Calculated properties

[HSE06] Mg2Cd4S4TeSe [Cm]: calculated bandgap energy = 1.38 eV